First-principles data

[r2SCAN+rVV10] gallium(III) antimonide: net spin moment = 0.0 μ_B/atom
[GGA-PBEsol] rhombohedral Zr5C4 [No. 166]: net spin moment = 0.0 μ_B/atom
[r²SCAN] rhombohedral Ni2ZnSbO6 [No. 146]: net spin moment = 0.0 μ_B/atom
[HSE] triclinic WSc6La17O36 [No. 1] (remark: the magnetic order is undecided): net spin moment = 0.1 μ_B/atom
[HSE] tetragonal BeHg4Se5 [No. 82]: net spin moment = 0.0 μ_B/atom
[GGA-PBEsol] tetragonal Ga5IrU [No. 123]: net spin moment = 0.0 μ_B/atom
[r²SCAN] cubic Rh7Cr [No. 225]: net spin moment = 0.2 μ_B/atom
[r2SCAN+rVV10] orthorhombic lanthanum indium oxide [No. 73]: net spin moment = 0.0 μ_B/atom
[r2SCANh] YGa7Al24N32 [Cm]: net spin moment = 0.0 μ_B/atom
[HSE] triclinic AlGa2InO6 [No. 2]: net spin moment = 0.0 μ_B/atom
[r2SCAN+rVV10] monoclinic ZrSe2S [No. 11]: net spin moment = 0.0 μ_B/atom
[r²SCAN] CoSn-type TlPt: net spin moment = 0.0 μ_B/atom
[r2SCAN+rVV10] CuHgInTe3 [C222]: net spin moment = 0.0 μ_B/atom
[r²SCAN] monoclinic AlGaO3 [No. 12]: net spin moment = 0.0 μ_B/atom
[HSE] trigonal Cu18Sr17LiP18 [No. 156]: net spin moment = 0.0 μ_B/atom
[r²SCAN] NpPd5Al2 [I4/mmm]: net spin moment = 0.0 μ_B/atom
[r2SCAN+U] rhombohedral Mo31VO48 [No. 146]: net spin moment = 0.0 μ_B/atom
[r²SCAN] cubic SnCu63 [No. 225]: net spin moment = 0.0 μ_B/atom
[r2SCAN+rVV10] Ho2SiI2 [R-3m] (remark: 4f moments left out): net spin moment = 0.0 μ_B/atom
[r²SCAN] monoclinic AgRh24Co23As24 [No. 6] (remark: the magnetic order is undecided): net spin moment = 0.3 μ_B/atom
[r²SCAN] cubic AlFe4Zr [No. 216]: net spin moment = 1.2 μ_B/atom
[HSE06+D3] rhombohedral Ga2MgSe2S2 [No. 166]: net spin moment = 0.0 μ_B/atom
[r2SCAN+rVV10] Tl2Ag2GeTe4 [Ibam]: net spin moment = 0.0 μ_B/atom
[r2SCAN+rVV10] tetragonal silver gallium ditelluride [No. 115]: net spin moment = 0.0 μ_B/atom